r2SCAN meta-GGA gives TiGe2N4 (P-3m1) (no spin) a crystal density of 5.16 g/cm³ and an atomisation energy per atom of 5.14 eV per atom.